formula & symmetry & system & functional & remark & result & measured \\
\hline
YLuSi2O7 & C2/c & - & DFT-r2SCAN & - & electron effective mass m* 0.51 mₑ & - \\
Sc2AlInN4 & Cm & - & DFT-PBEsol & - & a-axis lattice constant 10.39 Å; cell parameter along the b axis 3.131 Å; unit-cell parameter c 5.396 Å; crystal density 5.518 g/cc; average nearest-neighbor distance 2.153 Å; β (conventional cell) 99.47 degrees & - \\
Cd5 Se1 Te4 & I4/mmm & - & revTPSS & doubtful: it includes the strain energy of another functional's geometry & formation energy from the elements -0.29 eV/atom & - \\
indium gallium aluminum nitride InGa$_3$Al$_2$N$_6$ & Cm & - & HSE06@PBE & - & computed direct band gap 2.864 eV & - \\
MgCd2Zn3O6 & Cm & at 15 GPa & HSE06@PBE & - & computed direct band gap 2.265 eV & - \\
Ru-Co compound Ru$_5$Co & P$\bar{3}$m1 & - & SevenNet-l3i5 (machine-learned potential) & - & formation energy from the elements 0.03 eV/atom & - \\
platinum palladium telluride PtPdTe$_4$ & P2$_1$/c & - & DFT (LDA) & - & formation energy from the elements -0.25 eV/atom & - \\
gallium aluminum antimonide GaAl$_4$Sb$_5$ & R3m & - & DFT (LDA) & - & formation energy from the elements -0.19 eV/atom & - \\
Mo1 Se3 Te1 W1 & P1 & - & HSE06@PBE & - & computed energy gap 1.26 eV & - \\
aluminum nitride AlN & - & -3% [11$\bar{2}$0] uniaxial strain & GW (G₀W₀@PBE) & - & computed direct band gap 5.848 eV & unstrained AlN (2H, P63mc): band gap 6.2 eV (300 K) \\
titanium molybdenum nitride Ti$_2$MoN$_3$ & P$\bar{3}$m1 & - & DFT (LDA) & - & density of electronic states g(E) within roughly 0.2 eV on either side of the Fermi level 0.511 states/eV per atom & - \\
Fe-Pt-Ni compound FePt$_2$Ni$_9$ & P4/mmm & +2% [001] uniaxial strain, lateral dimensions fixed & DFT-PBE & - & magnetic moment 0.80 μB/atom & - \\